First-principles data

According to r²SCAN, Ta-site Bi in tantalum(III) nitride [P-62m, #189] (lowest-energy inequivalent site) (remark: not checked against measurements; may not be converged with the cell's size) has a solution energy of Bi relative to bulk Bi and bulk Ta of 5.55 eV. According to PW6B95-D3(BJ)//ωB97X-D3(BJ), IrCl(CO)3 + HI → IrI(CO)3 + HCl (gas-phase protonolysis) (remark: the same calculation in ωB97M-V missed its lab check on activation energies) has an enthalpy barrier at 298 K with respect to the free reactants on the singlet potential energy surface of 19.4 kJ mol⁻¹. At the GGA-PBEsol level, diffusion of the Fe_Y-V_Y complex in bixbyite yttrium(III) oxide (path: the lowest for long-range travel, charge -3) (remark: a rival form or path lies close; the supercell may bias an open shell's anisotropy; not checked against measurements) shows a lowest eigenvalue of the saddle-point elastic dipole tensor relative to the orientation-averaged ground state (positive for lattice expansion) of -12.1 eV, an intermediate principal value of the saddle-point elastic dipole tensor relative to the orientation-averaged ground state (positive = expansive) of -4.4 eV and a maximum eigenvalue of the elastic dipole difference P_saddle − ⟨Pgs⟩, with ⟨ ⟩ the average over orientations (positive = expansive) of 6.9 eV. According to ωB97M-V//ωB97X-D3(BJ), the gas-phase insertion SiCl(CH3)3 + SiF2 → CH3SiCl(CH3)SiF2CH3 has a ratio of the Eckart tunneling-corrected to the uncorrected rate constant for the highest TS at 100 °C of 1.1, a ratio of the Eckart tunneling-corrected to the uncorrected rate constant for the highest TS at 200 °C of 1, a ratio of the Eckart tunneling-corrected to the uncorrected rate constant for the highest TS at 300 °C of 1 and a ratio of the Eckart tunneling-corrected to the uncorrected rate constant for the highest TS at 400 °C of 1.